Simulation summary

[r2SCAN+rVV10] Si(110) surface with all other sites capped by H, band of the Si-H stretch of SiH bonded to three Si (3 modes per cell) at the reacting site after the step PH3(g) → PH2* + H* (at two bonded surface atoms (bare Si and bare Si)), cell area 1.3 nm² (remark: the product may have lower forms): intensity-weighted harmonic frequency ΣI_iω_i/ΣI_i = 2158 cm-1, Morse estimate of the anharmonic vibrational wave number = 2079 cm-1, harmonic frequency of the deuterated isotopologue (D replacing H) = 1552 cm-1
[r2SCAN+rVV10] β-Si₃N₄(0001) with surface densities of 6.0 nm⁻² for NH₂ and 6.0 nm⁻² for NH, band of the N-H stretch of weakly hydrogen-bonded NH bonded to two Si (one mode per cell) at the reacting site before the step N-H* + SiMe2(NMe2)2 → N-SiMe(NMe2)2* + CH4, cell area 1.5 nm² (remark: such values missed their lab check in r2SCAN+rVV10): harmonic vibrational wavenumber ν̃ = 3395 cm-1, harmonic frequency of the deuterated isotopologue (D replacing H) = 2480 cm-1
[r2SCAN+rVV10] hydroxylated α-Al2O3(0001), with 15.3 bridging OH per nm², band of the bend of OH bonded to two Al (mixed with the bend of CH bonded to two C and Hf; the 2nd highest in wavenumber of 4 such; 2 modes per cell) at the reacting site after the step O-H* + Hf(MeCp)2Me(OMe) → O-Hf(MeCp)2(OMe)* + CH4, 1.4 nm² cell (remark: such values missed their lab check in r2SCAN+rVV10; the product may have lower forms): intensity-weighted harmonic frequency ΣI_iω_i/ΣI_i = 896 cm-1
[DFT (PBEsol)] amorphous SiO2 with 4.1 OH per nm², band of the antisymmetric Si-O stretch of O bonded to two Si (one mode per cell) at the reacting site after the step O-H* + Si(nPr)(OMe)3 → O-Si(nPr)(OMe)2* + MeOH, 1.5 nm² cell (remark: such values missed their lab check in r2SCAN+rVV10; one small patch, and a learned potential made the glass; the product may have lower forms): harmonic vibrational wavenumber ν̃ = 1118 cm-1
[PBEsol at r2SCAN's lattice] 4H-SiC (P63mc), interstitial C next to interstitial C, 4H polytype, charge +2, Cs symmetry, local vibrational mode: the 3rd highest of 4: ω_harm = 1099 cm-1
[DFT (PBEsol)] hydroxyl-terminated monoclinic HfO₂(1̄11) with 2.3 terminal and 2.3 bridged OH per nm², band of the Hf-O stretch of OH bonded to Hf (one mode per cell) at the reacting site before the step O-H* + MoO2Cl2 → O-MoO2Cl* + HCl, cell area 1.3 nm² (remark: such values missed their lab check in r2SCAN+rVV10; less sure, as it couples to atoms that were held): harmonic vibrational wavenumber ν̃ = 513 cm-1
[ωB97X-D3(BJ)] gaseous PHBr2⁺, doublet, cation of: dibromophosphine: ω_1 (harmonic, 6 modes in ascending order) = 136 cm-1, ω_2 (harmonic, 6 modes in ascending order) = 443 cm-1, ω_3 (harmonic, 6 modes in ascending order) = 556 cm-1, ω_4 (harmonic, 6 modes in ascending order) = 627 cm-1, ω_5 (harmonic, 6 modes in ascending order) = 854 cm-1, ω_6 (harmonic, 6 modes in ascending order) = 2477 cm-1
[rev-vdW-DF2] zincblende ZnS(110) surface with one H₂S adsorbed per surface Zn atom and 1/3 of the molecules dissociated to SH + H, band of the S-H stretch of SH bonded to Zn (mixed with the S-H stretch of SH2 bonded to Zn; the higher in wavenumber of 2 such; one mode per cell), cell area 1.2 nm²: harmonic vibrational wavenumber ν̃ = 2544 cm-1